{"compound": "Cd3Hg3S3Te2Se", "space_group": "P31m", "method": "DFT (LDA)", "remark": "doubtful: it includes the strain energy of another functional's geometry", "mixing enthalpy with respect to P3m1 CdHgSSe and P3m1 CdHgSTe [meV/atom]": -1.733}